Task: estimate the r2SCAN result for YNiIrGe2 in P4/nmm.
Answer: ε1 at 633 nm 5.2 and imaginary part of the dielectric function at 633 nm 18

Q: What does r2SCAN give for In3Zn4AgSr2 in P-4m2?
A: The 4d-projected electron count per Ag site in the occupied bands is 9.9, the normalized first moment of the occupied Ag 4d projected density of states about EF is -4.94 eV, the 3d-projected electron count per Zn site in the occupied bands is 10, the normalized first moment of the occupied Zn 3d projected density of states about EF is -7.47 eV, the 5s-projected electron count per In site in the occupied bands is 1.6 and the normalized first moment of the occupied In 5s projected density of states about EF is -5.65 eV.